Q: What does PBEsol on r2SCAN geometries give for Au impurity in Nb₄N₃ in I4/mmm (chemical potentials bounded by the elemental phases or spontaneous vacancy formation, competing compounds not considered) (remark: the same calculation in r2SCAN missed its lab check; this route is in doubt)?
A: The Q (V_Nb mechanism, equilibrium, Nb-rich, from the most stable site) is 5.27 eV and the activation energy for Nb-vacancy-mediated diffusion at equilibrium under N-rich conditions, referenced to the most stable site is 3.24 eV.

Q: What does DFT-r2SCAN give for Re impurity in NbN in P-6m2 (chemical potentials bounded by the elemental phases or spontaneous vacancy formation, competing compounds not considered) (remark: this method missed its lab check)?
A: The Q (V_Nb mechanism, equilibrium, Nb-rich, from the most stable site) is 6.69 eV and the activation energy for Nb-vacancy-mediated diffusion at equilibrium under N-rich conditions, referenced to the most stable site is 4.04 eV.

Task: estimate the PBEsol on r2SCAN geometries result for Cu impurity in NbSi₂ in P6₂22 (chemical potentials bounded by the elemental phases or spontaneous vacancy formation, competing compounds not considered) (remark: the same calculation in r2SCAN missed its lab check; this route is in doubt).
Answer: Q (V_Nb mechanism, equilibrium, Nb-rich, from the most stable site) 11.22 eV and activation energy for Nb-vacancy-mediated diffusion at equilibrium under Si-rich conditions, referenced to the most stable site 6.28 eV

Q: What does DFT-r2SCAN give for Be impurity in NbC in Fm-3m (chemical potentials bounded by the elemental phases or spontaneous vacancy formation, competing compounds not considered) (remark: this method missed its lab check; this route is in doubt)?
A: The Q (V_Nb mechanism, equilibrium, Nb-rich, from the most stable site) is 6.69 eV, the activation energy for C-vacancy-mediated diffusion at equilibrium under Nb-rich conditions, referenced to the most stable site is 2.44 eV, the activation energy for Nb-vacancy-mediated diffusion at equilibrium under C-rich conditions, referenced to the most stable site is 6.50 eV and the Q (V_C mechanism, equilibrium, C-rich, from the most stable site) is 2.50 eV.